Computed values

At the LDA (VWN) level, CrNbC2 (space group No. 123) shows a net magnetic moment μ of 0.41 μB per atom.
According to MS2, Zn2V (space group No. 191) (on the lattice of VCu2) has a net magnetic moment μ of 0.55 μB per atom.